Within CCSD(T)//ωB97X-D3(BJ), gas-phase negative ion formation via e⁻ + GeCl2(OH)2 → GeCl(OH)2⁻ + Cl (remark: not checked against measurements) is found to have an Eth (thermochemical, 0 K) of 0.95 eV. the gas-phase electron-impact dissociative ionization TiCl2(OH)2 + e⁻ → Cl⁺ + TiCl(OH)2 + 2e⁻ was studied in ωB97M-V//ωB97X-D3(BJ) (remark: not checked against measurements), where its Eth (thermochemical, 0 K) equals 16.85 eV. the gas-phase dissociative electron attachment e⁻ + TeMe2 → TeMe⁻ + CH3 was studied in CCSD(T)//ωB97X-D3(BJ) (remark: not checked against measurements), where its Eth (thermochemical, 0 K) equals 0.52 eV. Within CCSD(T)//ωB97X-D3(BJ), the gas-phase ion-pair formation e⁻ + CH2(SiCl3)2 → SiCl3CH2SiCl2⁺ (rearranged) + Cl⁻ + e⁻ (parent molecule: bis(trichlorosilyl)methane) (remark: not checked against measurements) is found to have an Eth (thermochemical, 0 K) of 7.95 eV. Within PBE0-D3(BJ)//ωB97X-D3(BJ), the gas-phase dissociative electron attachment e⁻ + SiMe2(OSiMe3)2 → (CH3)2SiOSi(CH3)2OSi(CH3)3 + CH3⁻ (parent molecule: octamethyltrisiloxane) (remark: not checked against measurements) is found to have an Eth (thermochemical, 0 K) of 3.92 eV. the dissociative (e,2e) reaction of gas-phase CH2(SiCl3)2 leading to atomic Cl and rearranged SiCl3CH2SiCl2⁺ (parent molecule: bis(trichlorosilyl)methane) was studied in ωB97M-V//ωB97X-D3(BJ) (remark: not checked against measurements), where its Eth (thermochemical, 0 K) equals 11.42 eV. the gas-phase ion-pair formation e⁻ + Se(SMe)2 → Se(SMe)⁺ + SMe⁻ + e⁻ was studied in B2GP-PLYP-D3(BJ)//ωB97X-D3(BJ) (remark: not checked against measurements), where its Eth (thermochemical, 0 K) equals 8.80 eV. Within ωB97M-V//ωB97X-D3(BJ), the gas-phase ion-pair formation e⁻ + ZnMe(SiH3) → ZnMe⁺ + SiH3⁻ + e⁻ (remark: not checked against measurements) is found to have an Eth (thermochemical, 0 K) of 8.83 eV. Within r2SCAN-D4//ωB97X-D3(BJ), dissociative ionization of gas-phase HfOI2 by electron impact to give HfI2⁺ + O + 2e⁻ (remark: not checked against measurements) is found to have an Eth (thermochemical, 0 K) of 14.73 eV. Within ωB97M-V//ωB97X-D3(BJ), the gas-phase dissociative electron attachment e⁻ + ZnMe(CF3) → ZnMe + CF3⁻ (remark: not checked against measurements) is found to have an Eth (thermochemical, 0 K) of 1.45 eV. the electron-induced heterolytic dissociation W(CO)2(N2) → W(CO)2⁻ + N2⁺ in the gas phase was studied in B2GP-PLYP-D3(BJ)//ωB97X-D3(BJ) (remark: not checked against measurements), where its Eth (thermochemical, 0 K) equals 15.54 eV. Within r2SCAN-D4//ωB97X-D3(BJ), the gas-phase dissociative ionization e⁻ + SiMe2(NCO) → SiMe2 + NCO⁺ + 2 e⁻ (remark: not checked against measurements) is found to have an Eth (thermochemical, 0 K) of 16.03 eV. Within B2GP-PLYP-D3(BJ)//ωB97X-D3(BJ), the gas-phase dissociative ionization e⁻ + n-C3F7OCH3 → CH3OCFCF2CF3 + F⁺ + 2 e⁻ (parent molecule: heptafluoropropyl methyl ether) (remark: this method's mean absolute error is over its lab check's limit) is found to have an Eth (thermochemical, 0 K) of 22.41 eV. Within B2GP-PLYP-D3(BJ)//ωB97X-D3(BJ), the gas-phase dissociative ionization e⁻ + tBuSH → StBu + H⁺ + 2 e⁻ (parent molecule: tert-butanethiol) (remark: not checked against measurements) is found to have an Eth (thermochemical, 0 K) of 17.20 eV. Within CCSD(T)//ωB97X-D3(BJ), the gas-phase dissociative ionization e⁻ + Hacnac → CH3NHC(CH)CH3⁺ (rearranged) + CH3CO + 2 e⁻ (parent molecule: 4-methylamino-3-penten-2-one) is found to have an Eth (thermochemical, 0 K) of 9.25 eV. Within ωB97M-V//ωB97X-D3(BJ), the gas-phase dissociative ionization e⁻ + CF3CH2CH3 → CF3CH2CH2⁺ + H + 2 e⁻ (parent molecule: 1,1,1-trifluoropropane) is found to have an Eth (thermochemical, 0 K) of 13.03 eV.